Compound, Symmetry, System, Theory, Mean distance from O to 3 Si neighbours (for the defect's O) [Å], Mean distance from P to 3 C neighbours (for the defect's P) [Å]
4H-SiC, P63mc, "O on C's site next to P on Si's site, 4H polytype, charge +1, Cs symmetry", HSE06 at r2SCAN's lattice, 1.806, 1.846